Calculated properties

GGA-PBEsol gives Pb2 S3 Se1 Sn2 (space group Pm) (+4.5% shear, axes [010] and [100]) a strain energy of 5.082 meV/atom and a τ of 1.371 GPa. PET-OMat-S (machine-learned potential) gives spinel iron chromium sulfide (biaxially strained by -0.5% in the (001) plane) (remark: not the ground state) a strain energy of 0.299 meV/atom and a ⟨σ<sub>∥</sub>⟩ (tension positive) of -0.590 GPa.